Computed values

Task: estimate the rev-vdW-DF2 result for TeI4 in I41/amd (+2.4% biaxial strain in the (001) plane).
Answer: conduction-band effective mass 1.62 m0

Task: estimate the PBEsol result for Mg3Pb3Se2Te4 in P3m1.
Answer: conduction-band effective mass 0.65 m0

Q: What does r2SCAN+D3(BJ) give for C3H3BrN2S3 in P21/m (-0.5% biaxial strain in the (001) plane) (remark: doubtful)?
A: The conduction-band effective mass is 3.57 m0.

Task: estimate the HSE06+D3 result for Cd1 Mg2 O6 Sn3 in Cm (+4.5% shear strain between [100] and [010]).
Answer: conduction-band effective mass 0.29 m0

Q: What does SCAN give for As1 Cs1 F4 in C2?
A: The conduction-band effective mass is 1.38 m0.

Task: estimate the LDA result for Cd2 Hg1 Mg3 Te6 in Cm.
Answer: conduction-band effective mass 0.09 m0

Q: What does r²SCAN give for Al2Se3S2 in Cm (+2% uniaxial strain along [010])?
A: The conduction-band effective mass is 0.68 m0.

Task: estimate the PBEsol result for Br6 Cd2 Sr1 in C2/m.
Answer: conduction-band effective mass 0.33 m0

Task: estimate the r²SCAN result for Hg1 Mg1 Te4 Zn2 in Aem2.
Answer: conduction-band effective mass 0.11 m0

Task: estimate the HSE06 result for Al7PAs2Sb4 in R3m (at 6 GPa).
Answer: conduction-band effective mass 0.33 m0

Q: What does r2SCAN+rVV10 give for Ge2SeTe in Pmn21 (-1.2% biaxial strain in the (010) plane) (remark: doubtful: the gap is so narrow that the bands may be inverted)?
A: The conduction-band effective mass is 0.36 m0.

Q: What does rSCAN give for As2 Ga5 P1 Sb2 in I-4m2?
A: The conduction-band effective mass is 0.04 m0.

Q: What does PBEsol give for CaGe4O9 in C2 (+1% biaxial strain in the (010) plane, other dimensions held)?
A: The conduction-band effective mass is 0.34 m0.

Q: What does HSE06 give for ZrGe2Si3N8 in Cc (remark: doubtful)?
A: The conduction-band effective mass is 0.93 m0.

Task: estimate the rVV10+SOC result for H1 I2 La1 in R3m (remark: doubtful).
Answer: conduction-band effective mass 1.69 m0

Task: estimate the rev-vdW-DF2 result for O3 S1 in P21/c (+4.5% shear strain between [001] and [010]).
Answer: conduction-band effective mass 0.82 m0